At the r2SCAN level, cadmium zinc oxide (CdZn7O8) in P3m1 shows an energy of formation of -1.6 eV per atom.

At the PET-MAD-S 1.6 (machine-learned potential) level, Na5H4F in R-3m shows a lowest optical phonon at the zone centre (negative if imaginary) of 75.41 cm⁻¹.

At the r2SCAN level, B3PAsSb in Cm (-1.6% uniaxial strain along [100]) shows an energy relative to the unstrained cell of 3.880 meV/atom and a uniaxial stress, positive in tension of -5.399 GPa.

At the vdW-DF2 level, Nb3MoCN2 in Immm shows a volume of 13 Å³ per atom.